Simulation summary

At the B3LYP-D4/C-PCM with no outer waters level, aqueous [Hg(H2O)6]²⁺ (octahedral, singlet) shows a length of the shortest Hg–OH₂ bond of 2.402 Å and a d_max(Hg–OH2) of 2.415 Å.